First-principles data

Crystal & Space group & System & Theory & Remark & Average electron effective mass [m₀] \\
\hline
cesium sodium gold chloride (Cs$_{2}$NaAuCl$_{6}$) & I4/mmm, #139 & at 1.5 GPa & PBE+D3 & - & 1.30 \\
ordered Sc$_{0.5}$Al$_{0.5}$N & P3m1, #156 & - & GGA-PBEsol & doubtful & 0.80 \\
barium aluminum zirconium oxide (BaAl$_{2}$ZrO$_{6}$) & P2$_{1}$/m, #11 & at 6 GPa & DFT-LDA & - & 0.64 \\
barium zirconium lead oxide (Ba$_{2}$ZrPbO$_{6}$) & P4/mmm, #123 & - & LDA (VWN) & - & 0.21 \\
scandium yttrium aluminum oxide (Sc$_{2}$YAlO$_{6}$) & P$\bar{6}$m2, #187 & - & r²SCAN & - & 0.63 \\
ordered Sc$_{0.6}$Al$_{0.4}$N & Immm, #71 & +0.5% biaxial strain in the (001) plane & GGA-PBEsol & - & 0.31 \\
CaPbZrTiO6 & Pm & +2% biaxial strain in the (010) plane & GGA-PBE & doubtful & 1.05 \\
Ge$_{2}$As$_{2}$Te$_{5}$ & P$\bar{3}$m1, #164 & - & DFT-LDA & doubtful: the k-points may have missed a band edge, or a crossing of bands & 0.07 \\
ordered Sn$_{0.5}$Si$_{0.5}$C & P3m1, #156 & P3m1 order with 38% unlike pairs & GGA-PBEsol & - & 0.38 \\
indium aluminum nitride (InAl$_{2}$N$_{3}$) & Immm, #71 & on the lattice of GaAl2N3 & r²SCAN & - & 0.38 \\
ordered AlSe$_{0.75}$S$_{0.25}$ & P3m1, #156 & - & optB88-vdW & - & 0.68 \\
orthorhombic Cd₂SeSO₈ & Amm2, No. 38 & - & GGA-PBEsol & - & 0.41 \\